Calculated properties

clean TiN(100), MoO2Cl2 adsorbed on a full inhibitor layer of butylsilane (bound by SiH3(nBu) → SiC4H11* + ½ H2; 5.6 per nm²), less one molecule per cell,, 1.78 nm² of surface per supercell by optB88-vdW//r2SCAN+rVV10 (remark: not checked against measurements; it binds more strongly between the inhibitors) -> non-dissociative adsorption energy (negative if bound) -0.61 eV
amorphous HfO2 surface bearing 6.7 OH groups per nm², tetrakis(dimethylamido)hafnium adsorbed on a full inhibitor layer of butyltrihydroxysilane (bound by Si(nBu)(OH)3 + OH* → SiC4H11O3* + H2O; 4.2 per nm²), 1.19 nm² of surface per supercell by ωB97M-V//r2SCAN+rVV10 (remark: not checked against measurements; one patch of a glass that a learned potential made; the reference layer relaxed to a lower form) -> non-dissociative adsorption energy (negative if bound) -0.83 eV
bare W(110) surface, MoCl5 adsorbed on a full inhibitor layer of butanal (bound by butanal → C4H7O* + ½ H2; 4.0 per nm²), less one molecule per cell,, 1.48 nm² of surface per supercell by optB88-vdW//r2SCAN+rVV10 (remark: not checked against measurements; the inhibitors move aside, over an unknown barrier) -> non-dissociative adsorption energy (negative if bound) -3.97 eV
bare Ru(10-10) surface, MoO2Cl2 adsorbed on a full inhibitor layer of aniline (bound by aniline → C6H6N* + ½ H2; 3.3 per nm²), less one molecule per cell,, 0.92 nm² of surface per supercell by r2SCAN+rVV10 (remark: not checked against measurements; r2SCAN+rVV10's magnetism here may be an artefact) -> non-dissociative adsorption energy (negative if bound) -2.57 eV
methylated amorphous SiO2 (a model of SiOCH), with 2.8 Si-CH3 and 1.4 OH per nm², carrying the product of O-H* + CoCp(CO)2 → O-Co(CO)2* + CpH, H2 adsorbed, 1.45 nm² of surface per supercell by HSE06-D3(BJ)//r2SCAN+rVV10 (remark: not checked against measurements; a structure isn't fully relaxed; one patch of a glass that a learned potential made; the slab may have a lower form) -> non-dissociative adsorption energy (negative if bound) -0.21 eV
bare Cu(110) surface, MoO2Cl2 adsorbed, 1.08 nm² of surface per supercell by optB88-vdW//r2SCAN+rVV10 (remark: not checked against measurements; a structure isn't fully relaxed) -> non-dissociative adsorption energy (negative if bound) -2.02 eV